Q: What does CCSD(T)//ωB97X-D3(BJ) give for the gas-phase dissociative electron attachment e⁻ + ZnMe(NC4H8) → Zn(NC4H8) + CH3⁻ (ligand: pyrrolidino) (remark: not checked against measurements)?
A: The thermochemical threshold energy at 0 K is 3.25 eV.

Task: estimate the HSE06 on r²SCAN+rVV10 geometries result for antipolar orthorhombic (Pbca) HfO2 with Eu on 12.5% of the cation sites and compensating vacancies on 3.12% of the O sites (stress-free, one quasi-random Hf28Eu4O62 cell) (remark: not checked against measurements; 4f levels left out).
Answer: calculated band gap (counting any defect levels) 5.39 eV

Q: What does rev-vdW-DF2 give for SiH3CH3(ads) → CH3(ads) + SiH3(ads) on Mo3Si(110) (Si termination, Si precoverage 8.9 nm⁻²) (periodic surface cell of 1.35 square nanometres) (remark: this method missed its lab check on clean surfaces' barriers; the surface itself rearranges)?
A: The activation barrier from the adsorbed reactant is 1.38 eV, the reverse activation barrier from the separately adsorbed products is 2.30 eV and the energy of the transition state relative to the gas-phase reactant is 0.99 eV.

Task: estimate the HISS + transition-state theory with r²SCAN prefactors result for oxygen vacancy in 10:1:1 amorphous In-Ga-Zn oxide (In:Ga:Zn cation ratio) (N = 177 atoms, sample 2) (remark: a learned potential made the glass; not checked against measurements).
Answer: log10 of the diffusivity's Arrhenius prefactor in cm²/s (charge +2, 100 to 400 °C) -2.6

Task: estimate the hybrid DFT (HSE06) result for the Mo_{Zr} defect in monoclinic zirconium(IV) oxide in P2_1/c, #14 (Δμi = 0 for all elements, relative to the elemental phases) (remark: a hybrid suits this metal reservoir poorly; not checked against measurements).
Answer: most stable charge with Fermi level in mid gap 1 e, formation energy with Fermi level at valence band top (charge +2) 0.84 eV, formation energy with Fermi level at valence band top (charge +1) 2.96 eV and formation energy with Fermi level at valence band top (charge 0) 5.64 eV

Task: estimate the rev-vdW-DF2 result for the reaction Ni(tmeda)Cl2* + AlH(CH3)2* → Ni(tmeda)Cl* + AlH(CH3)2Cl* on Al-terminated NiAl(100) (tmeda: tetramethylethylenediamine) (remark: this method puts whole depositions too far uphill; a bond is so stretched that an adsorbate may be little more than its pieces).
Answer: reaction energy (each species adsorbed separately) -0.16 eV

Q: What does PBEsol on r²SCAN geometries give for the Ir_{i} defect in niobium(III) nitride (NbN) in P-6m2, #187 (remark: not checked against measurements)?
A: The solution energy (against bulk Ir) is 11.38 eV.

Task: estimate the harmonic transition-state theory on optB88-vdW//rev-vdW-DF2 result for *CH3O → *CH3 + *O over Rh(100) (remark: the same calculation in rev-vdW-DF2 missed its lab check on barriers).
Answer: log10 of the forward rate constant in s⁻¹ (200 °C) -1.7, log10 of the forward rate constant in s⁻¹ (300 °C) 1.0, log10 of the forward rate constant in s⁻¹ (400 °C) 2.9 and log10 of the backward rate constant in s⁻¹ (300 °C, per site at unit coverages) -1.2

Task: estimate the r²SCAN+rVV10 result for an isolated Co adatom on strained Cu(110) (in-plane εxx = εyy = −1.5%).
Answer: distance to the nearest Cu atom (at its lowest site) 2.35 Å, height above the clean surface's outermost atom (at its lowest site) 1.12 Å, Bader charge (at its lowest site) 0.16 e and magnitude of its Hirshfeld spin moment (at its lowest site) 2.06 μB

Task: estimate the r²SCAN on HSE06 geometries result for the (B_{Mg}–Ti_{Mg}) defect complex in rock-salt magnesium monoxide (charge 0, spin 3/2, about C1 symmetry, nucleus: O with 5 Mg at 1.96 to 2.05 Å, 4.81 Å from the atom with the most spin) (remark: a state with opposed spins is lower; the ground state is unsure; in a test radical the isotropic part was over 25% off the all-electron value).
Answer: isotropic ¹⁷O hyperfine coupling a -15.6 MHz and axial ¹⁷O hyperfine coupling b (A∥ = a + 2b) -1.74 MHz

Q: What does PBEsol on HSE06 geometries give for the (Si_{Al}–Y_{Al}) defect complex in sapphire (aluminum(III) oxide) (charge 0, spin 1/2, about C3 symmetry, nucleus: Al with 6 O at 1.79 to 2.00 Å, 3.76 Å from the atom with the most spin, mean of 3 alike) (remark: this charge is never the stable one)?
A: The quadrupole coupling eQVzz/h of ²⁷Al is -5.22 MHz and the net spin on the atom (in its Voronoi cell) is 0.004 electrons.

Q: What does HSE06 on r²SCAN geometries give for an O atom (bonded to 2 In and 1 Zn; 3.60 Å from the defect) at interstitial H (charge -1; as H on metal; nearest metals Zn at 1.6 Å, In at 1.9 Å, Ga at 2.8 Å, In at 2.9 Å and Ga at 3.0 Å) in amorphous multicomponent oxide with In, Ga and Zn cations in a mole ratio of 4:1:1 (remark: such values missed their lab check; a learned potential made the glass; usually not the lowest form at this charge; includes a lasting rearrangement of the glass)?
A: The quadrupole coupling C_Q of ¹⁷O is 5.90 MHz.

Q: What does DFT (r2SCAN) give for Si on Hf's site next to Ta on Hf's site in HfO2 in Pca21 (charge -1, C1 symmetry, atom: the defect's Si, with 3 O as neighbours)?
A: The single-atom (Einstein) wavenumber (stiffest axis, with all other atoms held) is 443 cm-1, the single-atom (Einstein) wavenumber (middle axis, with all other atoms held) is 395 cm-1 and the single-atom (Einstein) wavenumber (softest axis, with all other atoms held) is 361 cm-1.

Q: What does collision-limit rate theory on r²SCAN-D4//ωB97X-D3(BJ) give for the ligand-exchange pathway from Sc(CH3)Br2 + Al(CH3)3 to Sc(CH3)2Br + Al(CH3)2Br in the gas phase (remark: not checked against measurements; no saddle was found, and the real rate may be far lower; the pair may be trapped as a complex)?
A: The log10 of an upper bound on the rate constant in cm³ molecule⁻¹ s⁻¹ (100 °C, high-pressure limit) is -17.0, the log10 of an upper bound on the rate constant in cm³ molecule⁻¹ s⁻¹ (200 °C, high-pressure limit) is -15.2, the log10 of an upper bound on the rate constant in cm³ molecule⁻¹ s⁻¹ (300 °C, high-pressure limit) is -14.0 and the log10 of an upper bound on the rate constant in cm³ molecule⁻¹ s⁻¹ (400 °C, high-pressure limit) is -13.1.

Task: estimate the binary-encounter-Bethe (BEB) theory on G0W0 levels//ωB97X-D3(BJ) result for gaseous POI (name: iodooxophosphorus) (remark: not checked against measurements).
Answer: total electron-impact ionization cross section at 100 eV 9.34 Å², total electron-impact ionization cross section at 200 eV 7.14 Å², total electron-impact ionization cross section at 500 eV 4.07 Å² and total electron-impact ionization cross section at 1000 eV 2.44 Å²

Q: What does HSE06 ΔSCF on r²SCAN geometries give for the (P_{In}–P_{In}) defect complex in ZB indium monophosphide (charge -2, atom: P with 3 In at 2.52 to 2.53 Å, 2.2 Å from the defect) (remark: such values missed their lab check, which had only other elements; one k-point can split like atoms by about 0.3 eV)?
A: The core-level P 2p binding-energy shift (relative to the perfect crystal) is -1.01 eV.